Simulation summary

Calculations on WSSe in P3m1 (P3m1 atomic arrangement with 20% mixed pairs) with rev-vdW-DF2 yield a total energy with respect to the P3m1 configuration with 13% unlike-atom pairs of -1.683 meV/atom.